DFT results

Crystal & Space group & Case & Functional & Remark & Result \\
\hline
indium gallium zinc oxide (InGaZnO4) & P2/m, monoclinic & Hg at the Ga position, cation-ordered structure, lowest-energy configuration for each charge state & DD-r²SCAN & not checked against measurements & lowest principal value of the force dipole tensor at defect charge q = +1, Fermi level at the top of the valence band (positive when it dilates the crystal) 12.2 eV; intermediate principal double-force moment of the defect (elastic dipole, positive = expansive), charge +1, Fermi level at the top of the valence band 13.1 eV; largest elastic dipole eigenvalue at charge +1, Fermi energy at the valence-band maximum (positive if the lattice expands) 14.4 eV \\
aqueous conversion of [In(CH3N5)(OH)2(H2O)3]⁺ (distorted octahedral, singlet, ligand bound by 1 ring N, protonated at ring N) to [In(CH2N5)(OH)(H2O)5]⁺ (pentagonal bipyramidal, singlet, ligand bound by 1 ring N) & - & balanced by liquid water; ligand, in any protonation state: 5-aminotetrazolate & r²SCAN-D4/SMD//B3LYP-D4 with no outer waters & not checked against measurements & standard-state Gibbs free energy change (25 °C) 13.8 kJ/mol \\
thermal ABC-type ALD of IrAl (A = Ir(CH2CHCH2)3, B = AlCl3, C = H2) on Al/Ir-terminated IrAl(110) & - & doses: 10 Pa for 2 s then 100 Pa for 10 s then 100 Pa for 10 s, with 5 s purges & a mean-field microkinetic model on rev-vdW-DF2 (worse than guessing on published processes) & this model missed its lab check; the model has no sink for the precursor's carbon, so any that stays limits growth; self-limited growth & net GPC (Al, 300 °C) 1.2 atoms/nm²; net GPC (Ir, 300 °C) 1.2 atoms/nm²; net GPC (Al, 400 °C) 0.70 atoms/nm²; net GPC (Ir, 400 °C) 0.74 atoms/nm² \\
the reaction Ir(EtCp)(cod)(g) + SiHCl3(g) + 7/2 H2(g) → IrSi(s) + cyclo[C(CHCH3)CHCHCHCH](g) + 2 C2H4(g) + C2H2(g) + 2 CH4(g) + 3 HCl(g) & - & cod: 1,5-cyclooctadiene & RPBE//rev-vdW-DF2 & this method missed its lab check, putting depositions too far uphill & electronic reaction energy ΔE_r 1.55 eV; Gibbs reaction energy at 200 °C, all gases at 1 bar each -1.70 eV; Gibbs reaction energy at 300 °C, all gases at 1 bar each -2.38 eV; Gibbs reaction energy at 400 °C, all gases at 1 bar each -3.05 eV \\
H2O uptake by the [Ge(HPO4)(OH)3]⁻ anion in aqueous solution yielding the [Ge(HPO4)(OH)4]²⁻ dianion and H⁺ & - & ligand, in any protonation state: phosphate & PBE0-D3(BJ)/SMD//B3LYP-D4 with no outer waters and a literature proton hydration energy & the same calculation in ωB97M-V/SMD missed its lab check; the method's mean absolute error on like measurements is 4.1 log units & acidity constant pK_a at 25 °C 10.1 \\
(Al, Cl) co-doped rutile TiO2 with 2 Al replacing Ti and 2 Cl replacing O in 8 formula units & - & most stable of the configurations tested, unstressed, monoclinic Cm & HSE06 on r²SCAN+rVV10 geometries & not checked against measurements & calculated bandgap energy 3.86 eV \\
reaction PbF4(g) → PbF3(g) + F(g) & - & - & CCSD(T)//ωB97X-D3(BJ) & not checked against measurements & bond cleavage energy at 0 K 3.20 eV \\
aqueous cleavage of the Si-Si bond of Si(AsH2)(SiH3)(OH)-SiH3 (a cluster model of silicon with arsenic) by OH⁻ & - & with 3 extra explicit water molecules and 1 M etchant, via an associative route & ωB97M-V/SMD//B3LYP-D4 & this method missed its lab check & gas-phase electronic contribution to ΔG‡ at 25 °C 20.1 kJ/mol; continuum solvation correction ΔΔG_solv to the free-energy barrier at 25 °C 23.4 kJ/mol; vibrational zero-point term in the activation Gibbs energy at T = 25 °C 0.4 kJ/mol; thermal enthalpy contribution to ΔG‡ at 25 °C -6.4 kJ/mol; contribution of the entropy of activation to ΔG‡ at 25 °C (−TΔS‡) 17.1 kJ/mol \\